clean TiN(100) slab, F atom (in C4F6; bonded to C, and to Ti of the surface; one of 2 alike) of reacted octafluorocyclobutane (split into C4F6 (on Ti) and 2 × F (on Ti)), 0.86 nm⁻² coverage | RPBE ΔSCF on r²SCAN+rVV10 geometries (remark: its lab check passed, but had no case like this; other products may be lower) | BE(F 1s) relative to the Fermi edge with single-line experimental calibration 688.32 eV
amorphous Al2O3 with 7.2 F per nm², surface F atom (bonded to Al, and to Zr of the adsorbate; 0.3 Å above the adsorbate-free surface's top heavy atom) beside intact adsorbed ZrCl4, coverage 0.90 per nm² | r²SCAN ΔSCF on r²SCAN+rVV10 geometries (remark: its lab check passed, but had no case like this; one small patch, and a learned potential made the glass; the surface is metastable, as it has a lower form; a bond of the surface opens) | F 1s BE (vs. E_vac of the adsorbate-free surface, one-point calibration to experiment) 691.79 eV
pristine W(110), F atom (in C4F3; bonded to C; one of 3 alike) of reacted hexafluorobutadiene (split into 3 × F (on W) and C4F3 (on W)), 0.88 nm⁻² coverage | PBEsol ΔSCF on r²SCAN+rVV10 geometries (remark: its lab check passed, but had no case like this; other products may be lower) | BE(F 1s) relative to the Fermi edge with single-line experimental calibration 685.64 eV
clean RuAl(110) slab, F atom (bonded to Al and Ru of the surface) of reacted MoF6 (split into F5Mo (on Al and Ru) and F (on Al and Ru)), 1.00 nm⁻² coverage | PBEsol ΔSCF on r²SCAN+rVV10 geometries (remark: its lab check passed, but had no case like this; other products may be lower) | BE(F 1s) relative to the Fermi edge with single-line experimental calibration 684.28 eV
pristine Co(0001), F atom (in F5Mo; bonded to Mo, and to Co of the surface; one of 2 alike) of the adsorbed product of the step MoF6 → MoF5* + F*, 1.19 nm⁻² coverage | RPBE ΔSCF on r²SCAN+rVV10 geometries (remark: its lab check passed, but had no case like this; the product may have lower forms) | BE(F 1s) relative to the Fermi edge with single-line experimental calibration 683.90 eV
clean CoSi2(111) surface with Si–Co–Si trilayer termination, F atom (bonded to Si of the surface) of reacted hexafluorobutadiene (split into C4F5 (on Co and Si) and F (on Si)), 0.91 nm⁻² coverage | RPBE ΔSCF on r²SCAN+rVV10 geometries (remark: its lab check passed, but had no case like this; other products may be lower) | BE(F 1s) relative to the Fermi edge with single-line experimental calibration 684.50 eV
hydrogen-terminated 4H-SiC(0001) with a single Si–H bond on every outermost Si atom, F atom (bonded to Si of the surface; accepting an H bond from F) of reacted XeF2 (split into Xe (with no bond to the surface), HF (with H from the slab, with no bond to the surface) and F (on Si)), 1.02 nm⁻² coverage | HSE06 ΔSCF on r²SCAN+rVV10 geometries (remark: its lab check passed, but had no case like this; other products may be lower) | F 1s BE (vs. E_vac of the adsorbate-free surface, one-point calibration to experiment) 691.23 eV
bare anatase TiO2(101), F atom (in F5Mo; bonded to Mo; F-Mo 1.85 Å) of reacted MoF6 (split into F5Mo (on O and Ti) and F (on Ti)), coverage 0.86 per nm² | r²SCAN ΔSCF on r²SCAN+rVV10 geometries (remark: its lab check passed, but had no case like this; other products may be lower) | F 1s BE (vs. E_vac of the adsorbate-free surface, one-point calibration to experiment) 690.33 eV
bare monoclinic HfO2(-111), F atom (in F5Mo; bonded to Mo; one of 3 alike) of reacted MoF6 (split into F5Mo (on Hf and O) and F (on Hf)), coverage 0.76 per nm² | HSE06 ΔSCF on r²SCAN+rVV10 geometries (remark: its lab check passed, but had no case like this; other products may be lower; less sure, as electrons probably drifted into a level that the hole pulls down) | F 1s BE (vs. E_vac of the adsorbate-free surface, one-point calibration to experiment) 690.41 eV
bare AlN(10-10), F atom (bonded to Al of the surface; F-surface Al 1.68 Å) of reacted SF6 (split into F3S (on N) and 3 × F (on Al)), coverage 1.08 per nm² | r²SCAN ΔSCF on r²SCAN+rVV10 geometries (remark: its lab check passed, but had no case like this; other products may be lower) | F 1s BE (vs. E_vac of the adsorbate-free surface, one-point calibration to experiment) 688.70 eV
bare (001) surface of C54-TiSi2, F atom (in C4F5; bonded to C; F-C 1.33 Å) of reacted octafluorocyclobutane (split into F (on Ti), C4F5 (on Ti) and 2 × F (on Si and Ti)), 0.64 nm⁻² coverage | r²SCAN ΔSCF on r²SCAN+rVV10 geometries (remark: its lab check passed, but had no case like this; the thin slab distorts; the surface is metastable, as it has a lower form; other products may be lower) | BE(F 1s) relative to the Fermi edge with single-line experimental calibration 687.11 eV
(2×2)-O_fcc/Ir(111) at θ_O = 0.25, F atom (in F2S; bonded to S; one of 2 alike) of reacted SF4 (split into F2OS (with O from the slab, on Ir) and 2 × F (on Ir)), 0.98 nm⁻² coverage | r²SCAN ΔSCF on r²SCAN+rVV10 geometries (remark: its lab check passed, but had no case like this; other products may be lower) | BE(F 1s) relative to the Fermi edge with single-line experimental calibration 685.89 eV